At the hybrid DFT (HSE06) level, Ba2MgO3 [Immm, orthorhombic] shows a calculated minimum direct band gap of 3.06 eV. At the DFT (r2SCAN) level, NaScPd6 [P4/mmm, tetragonal] shows a formation energy of -0.46 eV per atom.